Calculations on the Be-Be pair (BeAl–BeAl) in AlAs (ground-state configuration in each charge state) with HSE06 hybrid DFT (remark: a charge isn't stable at this strain; not checked against measurements) yield a transition level above the valence band top at +2% biaxial strain in the (001) plane in the most favourable orientation (0/-1) of 0.347 eV.